When Lu2AlGaO6 in Cm is calculated with PBEsol, the avg. 1NN shell distance (Lu site) is 2.167 Å.